Computed values

We ran DFT-r2SCAN on SrPdAuGa2 (space group P4/nmm) and found that its average QTAIM atomic volume of Sr is 18.6 Å^3, its average QTAIM atomic volume of Pd is 24.7 Å^3, its average QTAIM atomic volume of Au is 25.2 Å^3 and its average QTAIM atomic volume of Ga is 17.5 Å^3.
We ran DFT-r2SCAN on Zr4Ir (space group I4/m) and found that its average QTAIM atomic volume of Zr is 19.2 Å^3 and its average QTAIM atomic volume of Ir is 27.2 Å^3.
We ran DFT-r2SCAN on Cs2NpIr3O12 (space group R-3m) and found that its average QTAIM atomic volume of Cs is 35.2 Å^3, its average QTAIM atomic volume of Np is 14.0 Å^3, its average QTAIM atomic volume of Ir is 10.9 Å^3 and its average QTAIM atomic volume of O is 13.3 Å^3.
When Ba2InPbP (space group P21/m) is calculated with r2SCAN+rVV10, the average QTAIM atomic volume of Ba is 31.4 Å^3, the average QTAIM atomic volume of In is 32.0 Å^3, the average QTAIM atomic volume of Pb is 52.5 Å^3 and the average QTAIM atomic volume of P is 37.6 Å^3.
We ran r2SCAN+rVV10 on Ba2In2Sb3 (space group C2/m) and found that its average QTAIM atomic volume of Ba is 29.9 Å^3, its average QTAIM atomic volume of In is 27.9 Å^3 and its average QTAIM atomic volume of Sb is 44.4 Å^3.
When Ba3ZnGa4 (space group Pmmn) is calculated with DFT-r2SCAN, the average QTAIM atomic volume of Ba is 31.3 Å^3, the average QTAIM atomic volume of Zn is 21.1 Å^3 and the average QTAIM atomic volume of Ga is 31.1 Å^3.
When CrNi3As4 (space group P2/m) is calculated with DFT-r2SCAN, the average QTAIM atomic volume of Cr is 10.6 Å^3, the average QTAIM atomic volume of Ni is 11.1 Å^3 and the average QTAIM atomic volume of As is 18.4 Å^3.
We ran r2SCAN+rVV10 on AgGaI4 (space group I-4) and found that its average QTAIM atomic volume of Ag is 25.2 Å^3, its average QTAIM atomic volume of Ga is 15.4 Å^3 and its average QTAIM atomic volume of I is 47.3 Å^3.
We ran DFT-r2SCAN on La2RuPd3Ge4 (space group P-4m2) and found that its average QTAIM atomic volume of La is 21.3 Å^3, its average QTAIM atomic volume of Ru is 19.9 Å^3, its average QTAIM atomic volume of Pd is 20.0 Å^3 and its average QTAIM atomic volume of Ge is 17.3 Å^3.
When BaAg2F6 (space group C2/c) is calculated with DFT-r2SCAN, the average QTAIM atomic volume of Ag is 17.4 Å^3, the average QTAIM atomic volume of Ba is 24.8 Å^3 and the average QTAIM atomic volume of F is 15.5 Å^3.
When CeIrGe (space group Pnma) is calculated with DFT-r2SCAN, the average QTAIM atomic volume of Ce is 18.9 Å^3, the average QTAIM atomic volume of Ir is 23.3 Å^3 and the average QTAIM atomic volume of Ge is 16.8 Å^3.
When CsCl-type YbZn is calculated with DFT-r2SCAN, the average QTAIM atomic volume of Yb is 18.1 Å^3 and the average QTAIM atomic volume of Zn is 26.4 Å^3.
When KInZrBr6 (space group P-31c) is calculated with r2SCAN+rVV10, the average QTAIM atomic volume of K is 22.3 Å^3, the average QTAIM atomic volume of In is 31.1 Å^3, the average QTAIM atomic volume of Zr is 12.8 Å^3 and the average QTAIM atomic volume of Br is 41.2 Å^3.
We ran r2SCAN+rVV10 on KNa2Sn2I7 (space group Imm2) and found that its average QTAIM atomic volume of K is 25.5 Å^3, its average QTAIM atomic volume of Na is 10.0 Å^3, its average QTAIM atomic volume of Sn is 24.8 Å^3 and its average QTAIM atomic volume of I is 53.0 Å^3.
We ran r2SCAN+U on Sr3ZrV2O9 (space group C2) and found that its average QTAIM atomic volume of Sr is 15.9 Å^3, its average QTAIM atomic volume of Zr is 9.5 Å^3, its average QTAIM atomic volume of V is 6.7 Å^3 and its average QTAIM atomic volume of O is 12.8 Å^3.
We ran DFT-r2SCAN on Zr6MoIn (space group R-3) and found that its average QTAIM atomic volume of Zr is 19.7 Å^3, its average QTAIM atomic volume of Mo is 28.4 Å^3 and its average QTAIM atomic volume of In is 29.0 Å^3.
When SrPdWO6 (space group P312) is calculated with DFT-r2SCAN, the average QTAIM atomic volume of Sr is 17.7 Å^3, the average QTAIM atomic volume of Pd is 11.1 Å^3, the average QTAIM atomic volume of W is 8.7 Å^3 and the average QTAIM atomic volume of O is 14.7 Å^3.
When Rh2O3(II)-type Cr2O3 is calculated with r2SCAN+U, the average QTAIM atomic volume of Cr is 7.8 Å^3 and the average QTAIM atomic volume of O is 10.5 Å^3.
When Mn2TaSe6 (space group C2/m) is calculated with r2SCAN+rVV10, the average QTAIM atomic volume of Mn is 10.4 Å^3, the average QTAIM atomic volume of Ta is 13.3 Å^3 and the average QTAIM atomic volume of Se is 27.3 Å^3.
We ran DFT-r2SCAN on Mg2Pd2Zn3 (space group C2/m) and found that its average QTAIM atomic volume of Mg is 6.4 Å^3, its average QTAIM atomic volume of Pd is 24.8 Å^3 and its average QTAIM atomic volume of Zn is 17.0 Å^3.
When LaIrAl4Si2 (space group P4/mmm) is calculated with DFT-r2SCAN, the average QTAIM atomic volume of La is 21.9 Å^3, the average QTAIM atomic volume of Ir is 40.8 Å^3, the average QTAIM atomic volume of Al is 7.4 Å^3 and the average QTAIM atomic volume of Si is 27.0 Å^3.
We ran r2SCAN+rVV10 on CsBa2US5 (space group Immm) and found that its average QTAIM atomic volume of Cs is 40.4 Å^3, its average QTAIM atomic volume of Ba is 28.5 Å^3, its average QTAIM atomic volume of U is 17.9 Å^3 and its average QTAIM atomic volume of S is 34.6 Å^3.
When Y3Mg3CuSn2 (space group P-62m) is calculated with DFT-r2SCAN, the average QTAIM atomic volume of Y is 18.3 Å^3, the average QTAIM atomic volume of Mg is 8.3 Å^3, the average QTAIM atomic volume of Cu is 44.8 Å^3 and the average QTAIM atomic volume of Sn is 44.7 Å^3.
When ScTi3Ni4 (space group R-3m) is calculated with DFT-r2SCAN, the average QTAIM atomic volume of Sc is 11.0 Å^3, the average QTAIM atomic volume of Ti is 10.3 Å^3 and the average QTAIM atomic volume of Ni is 17.8 Å^3.
We ran DFT-r2SCAN on LiCa2YSe4 (space group P2/m) and found that its average QTAIM atomic volume of Li is 4.2 Å^3, its average QTAIM atomic volume of Ca is 13.7 Å^3, its average QTAIM atomic volume of Y is 15.2 Å^3 and its average QTAIM atomic volume of Se is 37.7 Å^3.
We ran DFT-r2SCAN on VCrPd4 (space group P4/mmm) and found that its average QTAIM atomic volume of V is 10.2 Å^3, its average QTAIM atomic volume of Cr is 10.7 Å^3 and its average QTAIM atomic volume of Pd is 16.4 Å^3.
We ran DFT-r2SCAN on Y11Mg9Pt4 (space group Cmmm) and found that its average QTAIM atomic volume of Y is 20.7 Å^3, its average QTAIM atomic volume of Mg is 24.1 Å^3 and its average QTAIM atomic volume of Pt is 39.4 Å^3.
We ran DFT-r2SCAN on AuSc6Se3S2 (space group C2/m) and found that its average QTAIM atomic volume of Au is 32.1 Å^3, its average QTAIM atomic volume of Sc is 11.1 Å^3, its average QTAIM atomic volume of Se is 28.9 Å^3 and its average QTAIM atomic volume of S is 25.7 Å^3.
We ran DFT-r2SCAN on Ca3Ga4Ge2 (space group C2/m) and found that its average QTAIM atomic volume of Ca is 14.9 Å^3, its average QTAIM atomic volume of Ga is 24.3 Å^3 and its average QTAIM atomic volume of Ge is 30.1 Å^3.
When In2CrZr2S6 (space group C2/m) is calculated with DFT-r2SCAN, the average QTAIM atomic volume of In is 27.6 Å^3, the average QTAIM atomic volume of Cr is 11.2 Å^3, the average QTAIM atomic volume of Zr is 12.5 Å^3 and the average QTAIM atomic volume of S is 27.5 Å^3.
When YBiO2S (space group P3m1) is calculated with DFT-r2SCAN, the average QTAIM atomic volume of Y is 13.3 Å^3, the average QTAIM atomic volume of Bi is 18.5 Å^3, the average QTAIM atomic volume of O is 14.3 Å^3 and the average QTAIM atomic volume of S is 26.9 Å^3.
We ran r2SCAN+U on Mg9V10O24 (space group P-1) and found that its average QTAIM atomic volume of Mg is 5.0 Å^3, its average QTAIM atomic volume of V is 7.9 Å^3 and its average QTAIM atomic volume of O is 13.8 Å^3.